With HSEsol+SOC, we obtain for a (101̄0) slab of AlTa₂C MAX phase in P6₃/mmc (10.6 Å slab) a density of states within about 0.2 eV of the Fermi energy of 0.315 states/eV per atom.
Calculations on NiBaSi in P4/nmm with DFT (PBEsol) (remark: without LO-TO splitting) yield a highest phonon wavenumber at q = 0 (without LO–TO splitting) of 358 1/cm.